crystal	system	functional	remark	result
pristine molybdenum (110) substrate	surface Mo atom (bonded to H and 10 Mo, and to Si of the adsorbate; level with the adsorbate-free surface's top heavy atom; one of 2 alike) beside reacted SiH4 (split into SiH (on Mo) and 3 × H (on Mo)), coverage = 0.89/nm2	PBEsol ΔSCF on r²SCAN+rVV10 geometries	its lab check passed, but had no case like this; other products may be lower	Mo 3d5/2 core-electron binding energy (CEBE) from EF on a scale anchored to one measured line 227.67 eV; Mo 3d5/2 chemical shift referenced to the substrate's own Mo 3d5/2 line -0.23 eV
monoclinic HfO2(010) between Mo(110) electrodes	Mo atom (bonded to 10 Mo at 2.59 to 3.26 Å and 2 Hf at 2.96 to 3.55 Å; in the electrode's outer plane) in a stack	PBEsol ΔSCF on r²SCAN geometries	atoms' shifts narrowly missed their lab check; one small model of the interface	BE(Mo 3d5/2) from the Fermi level after calibration against a single measured line 227.85 eV; ΔBE (Mo 3d, vs. electrode-interior mean) -0.34 eV; initial-state Mo 3d CLS (vs. electrode interior average) -0.27 eV; Mo 3d BE shift due to final-state effects, relative to the mean BE inside the electrode -0.07 eV
hydroxylated anatase TiO2(001) surface (4.7 terminal OH/nm²)	Mo atom (in F5Mo; bonded to 5 F, and to O of the surface) of reacted MoF6 (split into F5MoO (with O from the slab, on Ti) and F (on Ti)), coverage = 0.78/nm2	r²SCAN ΔSCF on r²SCAN+rVV10 geometries	its lab check passed, but had no case like this; the real surface's full reconstruction is left out; its calibration, in a metal, may not carry over; other products may be lower; less sure, as electrons probably drifted into a level that the hole pulls down; functionals disagree widely; less sure for a transition metal in a compound	binding energy Eb of the molybdenum 3d5/2 level with respect to the vacuum level of the surface without adsorbates (calibrated to one measured line) 240.05 eV
SiO2(101) (α-cristobalite, single SiOH: 4.9 nm⁻²)	Mo atom (in Cl4HMoO; bonded to O and 4 Cl, and to O of the surface) of the adsorbed product of the step O-H* + MoOCl4 → O-MoCl4(OH)*, coverage = 0.61/nm2	PBEsol ΔSCF on r²SCAN+rVV10 geometries	its lab check passed, but had no case like this; its calibration, in a metal, may not carry over; the product may have lower forms; less sure, as electrons probably drifted into a level that the hole pulls down; functionals disagree widely; less sure for a transition metal in a compound	binding energy Eb of the molybdenum 3d5/2 level with respect to the vacuum level of the surface without adsorbates (calibrated to one measured line) 238.69 eV
pristine (010) facet of Pnma NiSi (smallest lattice constant b)	Mo atom (in F5Mo; bonded to 5 F, and to Si and Ni of the surface) of reacted MoF6 (split into F4Mo (on Ni and Si) and 2 × F (on Si)), coverage = 0.89/nm2	r²SCAN ΔSCF on r²SCAN+rVV10 geometries	its lab check passed, but had no case like this; the thin slab distorts; the surface is metastable, as it has a lower form; its calibration, in a metal, may not carry over; other products may be lower; less sure for a transition metal in a compound	Mo 3d5/2 core-electron binding energy (CEBE) from EF on a scale anchored to one measured line 229.31 eV
bare NiAl(110)	Mo atom (bonded to 5 Cl, and to Ni of the surface) of intact adsorbed MoCl5, coverage 1.08 per nm²	r²SCAN ΔSCF on r²SCAN+rVV10 geometries	its lab check passed, but had no case like this; may be in another magnetic state; its calibration, in a metal, may not carry over; about the mean of a spin-split line; less sure for a transition metal in a compound	Mo 3d5/2 core-electron binding energy (CEBE) from EF on a scale anchored to one measured line 227.86 eV
pristine iridium (111) substrate	Mo atom (in Cl3MoO; bonded to O and 3 Cl, and to 2 Ir of the surface) of reacted MoOCl4 (split into Cl3MoO (on Ir) and Cl (on Ir)), coverage = 0.98/nm2	r²SCAN ΔSCF on r²SCAN+rVV10 geometries	its lab check passed, but had no case like this; its calibration, in a metal, may not carry over; other products may be lower; less sure for a transition metal in a compound	Mo 3d5/2 core-electron binding energy (CEBE) from EF on a scale anchored to one measured line 229.34 eV
pristine tungsten (110) substrate	Mo atom (in F4Mo; bonded to 4 F, and to W of the surface) of reacted MoF6 (split into F4Mo (on W) and 2 × F (on W)), coverage = 0.88/nm2	r²SCAN ΔSCF on r²SCAN+rVV10 geometries	its lab check passed, but had no case like this; its calibration, in a metal, may not carry over; other products may be lower; less sure for a transition metal in a compound	Mo 3d5/2 core-electron binding energy (CEBE) from EF on a scale anchored to one measured line 228.73 eV
bare C54-TiSi2(001)	Mo atom (in F4Mo; bonded to 4 F, and to 2 Si of the surface) of reacted MoF6 (split into F4Mo (on Si and Ti) and 2 × F (on Ti)), coverage 0.64 per nm²	PBEsol ΔSCF on r²SCAN+rVV10 geometries	its lab check passed, but had no case like this; the thin slab distorts; the surface is metastable, as it has a lower form; its calibration, in a metal, may not carry over; other products may be lower; less sure for a transition metal in a compound	Mo 3d5/2 core-electron binding energy (CEBE) from EF on a scale anchored to one measured line 229.01 eV
pristine rhodium (111) substrate	Mo atom (in MoO2; bonded to 2 O, and to 3 Rh of the surface) of the adsorbed product of the step MoO2Cl* → MoO2* + Cl* (earlier: MoO2Cl2 dissociates at its bond to Cl), coverage = 1.01/nm2	PBEsol ΔSCF on r²SCAN+rVV10 geometries	its lab check passed, but had no case like this; its calibration, in a metal, may not carry over; the product may have lower forms; less sure for a transition metal in a compound	Mo 3d5/2 core-electron binding energy (CEBE) from EF on a scale anchored to one measured line 228.74 eV